## monoclinic HfO2, gold at an interstitial site, charge 0, spin 1/2, about C1 symmetry, nucleus: O with 4 Hf at 2.13 to 2.33 Å, 2.95 Å from the atom with the most spin
DD-PBE0 on HSE06 geometries results
remark: this charge is never the stable one; the sign means little, as η is near 1
e²qQ/h for ¹⁷O: 0.32 MHz

## α-quartz SiO2 [P3221], interstitial O next to interstitial O, charge 0, spin 1, about C1 symmetry, nucleus: O with 2 Si at 1.62 to 1.63 Å, 3.48 Å from the atom with the most spin
r2SCAN on HSE06 geometries results
e²qQ/h for ¹⁷O: -5.57 MHz
spin-up minus spin-down electron count in the atom's Voronoi cell: 0.016 electrons